formula & space group & method & result \\
\hline
MgSc2SiO6 & P-6m2 & SevenNet-0 (machine-learned potential) & formation energy -2.97 eV per atom \\
Mo3 Nb1 Ti2 & R$\bar{3}$m & HSE06 & density of states within about 0.2 eV of the Fermi level 0.460 states/eV per atom; shear modulus (Hill average) 70.44 GPa; Young's modulus (Hill average) 189.2 GPa; elastic constant C11 310.2 GPa; elastic constant C12 165.3 GPa; elastic constant C13 136.6 GPa \\